Relaxed structures from a DFT study of Li on Zn's site in MgZn7Se8 (F-43m)

They can include metastable forms and reference structures, such as a clean host or a free molecule. Learned potentials proposed many of the starting structures, and made any amorphous part.

A periodic cell (LiMg4Se32Zn27, net moment 1 μB), relaxed in DD-RSH-CAM:
64
Lattice="0 11.4043 0 -11.4043 0 0 0 0 11.4043" pbc="T T T"
Zn -2.868 8.537 0.006
Se -4.278 1.416 1.419
Se -9.952 1.451 1.446
Se -7.148 4.255 1.449
Se -1.423 4.271 1.417
Se -9.987 7.125 1.42
Se -7.132 9.98 1.416
Se -1.451 9.953 1.44
Se -4.258 7.147 1.456
Zn -0.004 2.845 2.852
Zn -5.688 2.859 2.864
Zn -8.545 5.713 2.865
Zn -2.875 5.664 2.862
Zn -5.74 8.529 2.863
Zn -0.017 8.541 2.852
Zn -8.558 11.399 2.851
Zn -2.863 11.387 2.853
Se -7.156 1.452 4.247
Se -9.95 4.245 4.248
Se -1.461 7.144 4.247
Se -4.258 9.942 4.248
Se -1.423 1.413 4.269
Se -4.27 4.269 4.275
Se -7.135 7.132 4.275
Se -9.992 9.981 4.269
Mg -5.7 0.002 5.694
Zn -8.536 2.864 5.731
Zn -2.869 2.852 5.667
Mg -11.401 5.702 5.692
Li -5.706 5.7 5.68
Zn -8.553 8.534 5.666
Zn -2.868 8.534 5.718
Zn -0.007 11.397 5.698
Se -9.982 1.419 7.121
Se -4.252 1.454 7.149
Se -1.449 4.248 7.14
Se -7.117 4.286 7.115
Se -4.264 7.138 7.142
Se -9.951 7.152 7.149
Se -7.154 9.952 7.14
Se -1.425 9.978 7.128
Zn -2.863 -0.001 8.542
Zn -0.005 2.846 8.541
Zn -5.739 2.866 8.523
Zn -8.54 5.662 8.52
Zn -2.869 5.698 8.533
Zn -5.705 8.532 8.532
Zn 0 8.542 8.543
Zn -8.555 11.397 8.541
Se -1.452 1.447 9.949
Se -4.256 4.245 9.948
Se -7.16 7.145 9.946
Se -9.955 9.951 9.949
Se -7.128 1.423 9.974
Se -9.981 4.275 9.975
Se -1.428 7.127 9.976
Se -4.277 9.975 9.975
Mg 0.001 -0.001 11.397
Zn -2.861 2.846 11.397
Zn -8.553 2.85 11.4
Mg -5.702 5.703 11.395
Zn -0.007 5.686 11.396
Zn -8.557 8.54 11.397
Zn -5.718 11.396 11.396
